Q: What does r2SCAN give for orthorhombic CrCo₂Pd₆ (Fmmm)?
A: The formation energy is -0.1 eV per atom.

Task: estimate the r2SCAN+rVV10 shifted to the HSE06 gap result for triclinic C₉H₄Cl₃IO (P1̄).
Answer: refractive index at long wavelengths 1.85, electronic permittivity 3.41, refractive index at 589 nm 1.90, birefringence at long wavelengths 0.305, birefringence at 589 nm 0.340 and Abbe number 23

Q: What does r2SCAN give for TiMnPd2 (I4/mmm) (remark: metallic, and in good metals electrons carry most of the heat)?
A: The bulk over shear modulus is 2.34, the longitudinal sound speed is 5.29 km/s, the transverse sound speed is 2.76 km/s, the mean sound speed is 3.09 km/s, the Debye temperature is 373 K and the minimum lattice thermal conductivity is 0.99 W/(m K).

Q: What does r2SCAN give for trigonal Sc₄In₂O₉ (P3̄c1)?
A: The mean Bader charge (Sc) is 2.10 e, the mean Bader charge (In) is 1.95 e and the mean Bader charge (O) is -1.37 e.